Calculated properties

rhombohedral KInBr₃ [R3, No. 146], fixed KInCl₃ cell | r2SCAN | electron effective mass: 0.37 electron masses